Calculated properties

0.25 ML O(hcp)/Ru(0001)-(2×2), Nb atom (bonded to 5 Cl, and to O of the surface) of intact adsorbed NbCl5, coverage 0.99 × 10¹⁴ cm⁻²
functional: RPBE ΔSCF on r2SCAN+rVV10 geometries
remark: its lab check passed, but had no case like this; its calibration, in a metal, may not carry over; less sure for a transition metal in a compound
BE(Nb 3d5/2) relative to the Fermi edge with single-line experimental calibration: 204.76 eV

β-Si3N4(0001) covered with NH2 (6.0 nm⁻²) and NH (6.0 nm⁻²), band of the N-H stretch of hydrogen-bonded NH bonded to two B and Si (one mode per cell) at the reacting site after the step N-H* + B2H6 → N-B2H5* + H2, slab model with a cell area of 1.5 nm²
functional: r2SCAN+rVV10
remark: such values missed their lab check in r2SCAN+rVV10; the product may have lower forms
harmonic vibrational wavenumber ν̃: 3143 1/cm
harmonic freq. (deuterated, H → D): 2300 1/cm

second transition state in the aqueous cleavage of the Hf-O bond of HfF3-OSi(OH)3 (a cluster model of Hf silicate) by HF, 3 further explicit waters, etchant at 1 mol/L, a path on which the metal first binds the new group; at this point: H transfer
functional: B3LYP-D4/C-PCM
modulus of the imaginary frequency ω_i: 541 1/cm

non-crystalline In-Zn oxide of metal composition In:Zn = 2:1, O atom (bonded to 4 In; 3.68 Å from the defect) at an O vacancy (charge 0; the missing O was bonded to 3 In; nearest metals In at 1.6 Å, In at 2.0 Å, In at 2.4 Å, Zn at 3.1 Å and In at 3.5 Å)
functional: LAK on r2SCAN geometries
remark: such values missed their lab check; a learned potential made the glass
C_Q(¹⁷O): -1.38 MHz

bare Mo(110), surface Mo atom (bonded to H and 10 Mo; level with the adsorbate-free surface's top heavy atom; one of 2 alike) beside the adsorbed product of the step Ti(NMe2)3* → Ti(NMe2)2* + NMe2* (earlier: Ti(NMe2)4 dissociates at its bond to NMe2), coverage 0.89 per nm²
functional: r2SCAN+rVV10
remark: the product may have lower forms
length of the Mo–H bond: 2.12 Å
shortest Mo–Mo bond: 2.61 Å
largest bonded Mo–Mo distance: 3.11 Å

HfO2(-111) (monoclinic, hydroxylated, 2.3 terminal OH nm⁻² + 2.3 bridging OH nm⁻²), surface O atom (bonded to H and Hf, and to Zn of the adsorbate; 0.2 Å above the adsorbate-free surface's top heavy atom) beside the adsorbed product of the step O-ZnEt* + H2O → O-Zn(OH)* + C2H6 (earlier: ZnEt2 binds at O-H and loses Et as C2H6), coverage 0.76 × 10¹⁴ cm⁻²
functional: HSE06 ΔSCF on r2SCAN+rVV10 geometries
remark: its lab check passed, but had no case like this; the product may have lower forms
BE(O 1s) relative to E_vac of the surface prior to adsorption (single-line experimental calibration): 537.42 eV
oxygen 1s core-electron binding energy shift (ΔCEBE) from the same level in the substrate: 2.23 eV

cubic Zn3MgSe4 (P-43m), Fe_i defect, alloy with an ordered atomic arrangement
functional: r2SCAN with HSE06 band edges
remark: a lower state may be missing; less sure for a partly filled d or f shell; a charge may not be stable; an unsure finite-size correction; the host's gap may be too narrow
E(3+/2+) - E_VBM: 0.08 eV
E_CBM - E(3+/2+): 2.56 eV

amorphous In-Ga-Zn-O (In:Ga:Zn = 3:1:1), O atom (bonded to 3 In and 1 Zn; 2.78 Å from the defect) at interstitial H (charge -1; as H on metal; nearest metals Zn at 1.9 Å, In at 1.9 Å, In at 2.1 Å, In at 3.1 Å and In at 3.2 Å)
functional: LAK on r2SCAN geometries
remark: such values missed their lab check; a learned potential made the glass; usually not the lowest form at this charge; includes a lasting rearrangement of the glass
C_Q(¹⁷O): -1.50 MHz

cubic La2O3 (Ia-3), B_O defect
functional: DD-RSH-CAM
remark: a further charge may be stable
highest stable charge q: 5 e
minimum stable charge q_min: -3 e

monoclinic ZnGaInO4 (P2/m), Re_Ga defect, Ga and Zn ordered in rows, charge +1, spin 3/2, about C1 symmetry, nucleus: In with 6 O at 2.14 to 2.24 Å, 3.64 Å from the atom with the most spin
functional: DD-PBE0 on HSE06 geometries
remark: the isotropic part lacks core polarization
isotropic hyperfine coupling constant a_iso for ¹¹⁵In: 32.5 MHz
axial hyperfine parameter b for indium-115 (with A∥ = a + 2b): 1.48 MHz

intermediate in the aqueous cleavage of the Si-O bond of Si(CH3)(OH)2-OSiH3 (a cluster model of a low-k organosilicate) by acid hydrolysis with H3O⁺, 4 further explicit waters, etchant at 1 mol/L, associative path; at this point: adduct
functional: ωB97M-V/SMD//B3LYP-D4
Si-O Wiberg bond order (bond to the leaving group): 0.41
charge of the central Si in Knizia's intrinsic atomic orbital scheme: 1.79 e
net atomic charge of the leaving O from IAO population analysis: -0.85 e

trigonal Ta2N (P-3m1), isolated [0001] nanowire with a diameter of 0.46 nm, made, wire stoichiometry Ta4N2, 6 atoms in the 1D unit cell
functional: r²SCAN
remark: magnetic here, unlike the bulk, perhaps spuriously; another spin state competes
N(E_F): 0.414 states/(eV atom)